DFT results

Q: What does r2SCAN meta-GGA give for tetragonal Fe4Ir(100) (I4/m, #87)?
A: The E_surf is 2.55 J/m².

Task: estimate the r2SCAN meta-GGA result for the (110) surface of ZrRuSb (F-43m).
Answer: E_surf 1.45 J/m²

Task: estimate the r2SCAN meta-GGA result for trigonal Ti2Ta4VCr11 (P-3m1, #164).
Answer: bulk modulus B0 240 GPa

Q: What does r2SCAN+U+rVV10 give for triclinic Pb4Fe3InO4(BO3)4 (P-1, #2)?
A: The bulk modulus B0 is 79 GPa.

Q: What does r2SCAN meta-GGA give for Nb4V2Si5 (Ibam)?
A: The magnetic moment per atom is 0.00 μ_B/atom.

Q: What does r2SCAN+U+rVV10 give for tetragonal Sr2Mn2NCl5 (P-42_1m, #113)?
A: The crystallographic density Dx is 3.30 g cm⁻³ and the ΔE vs. competing phases is 69 meV/atom.

Q: What does derived from DFT (r2SCAN) give for hexagonal CsRbAg2(NO3)2F2 (P-6m2, #187)?
A: The band gap of the r2SCAN starting point for G0W0 is 1.96 eV.

Q: What does HSE06 hybrid DFT give for YTiNbMo2O12 (Cm)?
A: The calculated band-gap energy is 3.86 eV.